Simulation summary

Q: What does GGA-PBEsol give for ordered Sn₀.₂₅Si₀.₇₅O₂ [No. 12]?
A: The bulk modulus K is 264 GPa.

Task: estimate the GGA-PBEsol result for BaCoPtP₂ [No. 119].
Answer: bulk modulus K 87 GPa

Task: estimate the GGA-PBEsol result for AuGeSiP₃ [No. 8].
Answer: bulk modulus K 92 GPa

Task: estimate the MACE-MPA-0 (machine-learned potential) result for Ge₅Se₆ [No. 12].
Answer: bulk modulus K 28 GPa

Q: What does MACE-MPA-0 (machine-learned potential) give for Sr₄In₆O₁₂Te [No. 217]?
A: The bulk modulus K is 54 GPa.

Q: What does PET-OMat-S (machine-learned potential) give for CaNi₂SiAs [No. 107]?
A: The bulk modulus K is 98 GPa.

Task: estimate the GGA-PBEsol result for Ti₃ReAu₂ [No. 123].
Answer: bulk modulus K 178 GPa

Q: What does MACE-MPA-0 (machine-learned potential) give for ordered TiCd₀.₇₅Hg₀.₂₅ [No. 139]?
A: The bulk modulus K is 95 GPa.

Task: estimate the GFN1-xTB (tight binding) result for ordered GaP₀.₆As₀.₂Sb₀.₂ [No. 160].
Answer: bulk modulus K 63 GPa

Q: What does GGA-PBEsol give for NbPt [P4/mmm]?
A: The bulk modulus K is 257 GPa.

Q: What does HSE give for SrPd₂In [No. 194]?
A: The bulk modulus K is 50 GPa.

Q: What does PET-OMAD-S (machine-learned potential) give for HfV₃C₄ [No. 221]?
A: The bulk modulus K is 281 GPa.